{"formula": "reaction Mo(N(CH3)2)4* + H* → Mo(N(CH3)2)3* + HN(CH3)2* on Mo(321)", "xc": "optB88-vdW//rev-vdW-DF2", "remark": "the same calculation in rev-vdW-DF2 missed its lab check; the barrier may be far too high, as the path may not begin at the reactant's lowest pose; only an estimate, as no saddle converged; further bonds break past the saddle", "ETS − EIS, with the reactants adsorbed separately as the initial state [eV]": 0.85}
{"formula": "surface reaction CCH2CH2C(ads) + O(ads) → CCH2CHC(ads) + OH(ads) on Ru(0001)", "xc": "rev-vdW-DF2", "remark": "this method missed its lab check", "ETS − EIS, with the reactants adsorbed separately as the initial state [eV]": 1.53}
{"formula": "conversion of AlF* + H* to Al* + HF* over the rhodium (111) surface", "xc": "rev-vdW-DF2", "remark": "this method missed its lab check; only an estimate, as no saddle converged; the top lies below the separated reactants or products", "ETS − EIS, with the reactants adsorbed separately as the initial state [eV]": 2.28}
{"formula": "Langmuir–Hinshelwood step IrCl(CO)3* + AlH2* → Ir(CO)3* + AlH2Cl* on Ir(111)", "xc": "optB88-vdW//rev-vdW-DF2", "remark": "the same calculation in rev-vdW-DF2 missed its lab check; a bond is so stretched that an adsorbate may be little more than its pieces", "ETS − EIS, with the reactants adsorbed separately as the initial state [eV]": 0.28}
{"formula": "Langmuir–Hinshelwood step WF6* + BH2* → WF5* + BH2F* on W(110)", "xc": "RPBE//rev-vdW-DF2", "remark": "an adsorbed state has a lower form, perhaps behind a barrier; the path may rise further; only an estimate, as no saddle converged; further bonds break past the saddle", "ETS − EIS, with the reactants adsorbed separately as the initial state [eV]": 0.52}
{"formula": "the reaction MoOCl4* + Si* → MoOCl3* + SiCl* on Mo/Si-terminated tetragonal MoSi2(110)", "xc": "optB88-vdW//rev-vdW-DF2", "remark": "the same calculation in rev-vdW-DF2 missed its lab check; the barrier may be too low, as DFT didn't follow the whole path", "ETS − EIS, with the reactants adsorbed separately as the initial state [eV]": 0.84}
{"formula": "the reaction NH2* + O* → NH* + OH* on Si-terminated C49-TiSi2(021) (axes a < c < b)", "xc": "r2SCAN+rVV10//rev-vdW-DF2", "remark": "the same calculation in rev-vdW-DF2 missed its lab check", "ETS − EIS, with the reactants adsorbed separately as the initial state [eV]": 0.81}
{"formula": "surface reaction BH3(ads) + Cl(ads) → BH2(ads) + HCl(ads) on Ni(111)", "xc": "optB88-vdW//rev-vdW-DF2", "remark": "the same calculation in rev-vdW-DF2 missed its lab check; probably too high; only an estimate, as no saddle converged", "ETS − EIS, with the reactants adsorbed separately as the initial state [eV]": 1.77}